* monoclinic (P21/c) ZrO2 with N on 3.12% of the anion sites and H on 3.12% of the anion sites, stress-free, Zr32O60N2H2 cell: r2SCAN+rVV10 effective coordination number around H 2.9, mean bond length around H 2.169 Å